{"formula": "tetragonal PZT 50/50", "sg": "I4mm, No. 107", "case": "(100) surface plane, 2 O termination above Pb2ZrTiO2, from the bulk band edges", "xc": "DFT (r2SCAN)", "E_vac − E_CBM [eV]": 2.29}
{"formula": "cubic FeRh2S4", "sg": "Fd-3m, No. 227", "case": "(100) surface plane, 2 S termination above 2 Rh, from the bulk band edges", "xc": "DFT (r2SCAN)", "E_vac − E_CBM [eV]": 5.37}